First-principles data

PdZn$_{3}$Au$_{10}$W$_{2}$ (space group Amm2, #38)
functional: MACE-MPA-0 (machine-learned potential)
volume per atom: 17 Å^3/atom

ScTi7As8 (space group Cm)
functional: DFT (PBEsol)
volume per atom: 17 Å^3/atom

Bi$_{3}$Sr$_{4}$Li$_{4}$Sb (space group I4mm, #107)
functional: DFT (PBEsol)
volume per atom: 28 Å^3/atom

Pb$_{5}$InCu$_{4}$Ti$_{6}$ (space group Amm2, #38)
functional: HSE06 hybrid DFT
volume per atom: 18 Å^3/atom

Al5P2AsSb2 (space group Imm2)
functional: SevenNet-0 (machine-learned potential)
volume per atom: 24 Å^3/atom

YGaSe2 (space group R3m)
functional: AM05
volume per atom: 26 Å^3/atom

NiNbGe (space group Pnma, #62)
functional: DFT (PBEsol)
volume per atom: 14 Å^3/atom

CoFe$_{4}$Si (space group P4/mmm, #123)
functional: DFT (PBEsol)
volume per atom: 11 Å^3/atom

WMoV$_{9}$ (space group Cm, #8)
functional: vdW-DF3-opt2
volume per atom: 14 Å^3/atom

Ti4TaRu5 (space group P4/mmm)
functional: r²SCAN+SOC
volume per atom: 15 Å^3/atom

BeCsCl$_{3}$ (space group C2/m, #12)
functional: r2SCAN meta-GGA
volume per atom: 29 Å^3/atom

Sn$_{2}$Pt$_{2}$PdNi (space group Pm, #6)
functional: PET-OMat-S (machine-learned potential)
volume per atom: 17 Å^3/atom